DFT results

compound & functional & remark & dissociation energy at 0 K [eV] \\
\hline
vapor-phase elimination of atomic F from TaF₅(CO) to give TaF₄(CO) & ωB97M-V//ωB97X-D3(BJ) & not checked against measurements & 5.98 \\
the gas-phase dissociation Mo(CO)(PF3) → Mo(CO) + PF3 & ωB97M-V//ωB97X-D3(BJ) & not checked against measurements; a ground state's spin is unsure & 1.45 \\
gas-phase AlH(PH₃) fragmentation yielding AlH and PH₃ & B2GP-PLYP-D3(BJ)//ωB97X-D3(BJ) & not checked against measurements & 0.25 \\
gas-phase dissociation Ti(NMe2)2(OH) → Ti(NMe2)(OH) + NMe2 & ωB97M-V//ωB97X-D3(BJ) & not checked against measurements & 3.51 \\